Calculated properties

Formula & Space group & Case & Theory & Result \\
\hline
Li2IrBr2Cl4 & P-1 & +1% biaxial strain in the (001) plane & LDA & calculated bandgap 0.00 eV \\
tetragonal CoAl$_8$ & No. 139 & - & PET-OMat-S (machine-learned potential) & lowest Γ-point phonon frequency excluding acoustic modes (imaginary reported as negative) 86.03 cm⁻¹ \\
orthorhombic LiCuZnHfS$_4$ & No. 16 & +1% uniaxial strain along [010] & HSE06 & unit cell dimension a 5.392 Å; unit-cell edge length b 5.568 Å; cell parameter along the c axis 5.529 Å; density 4.428 g/cc; average nearest-neighbor distance 2.368 Å; shortest Li nearest-neighbour distance 2.405 Å \\
InGa2AlP4 & P-42m & - & PET-MAD-S 1.6 (machine-learned potential) & Hill-averaged shear modulus G$_H$ 42.60 GPa; Hill-averaged Young's modulus 107.5 GPa; single-crystal elastic constant C11 112.4 GPa; single-crystal elastic constant C12 55.30 GPa; single-crystal elastic constant C13 56.15 GPa; single-crystal elastic constant C33 115.3 GPa \\